{"compound": "Al₈Fe₃", "space_group": "C2/c, monoclinic", "method": "DFT (r2SCAN)", "magnetic moment [μB/atom]": 0.00}